DFT results

We ran LDA+U on monoclinic Zn5NiV4O16 (C2/m) (remark: doubtful: it includes the strain energy of another functional's geometry) and found that its energy of mixing from Zn3V2O8 and Ni3V2O8 in the Cmce structure is 0.529 meV/atom.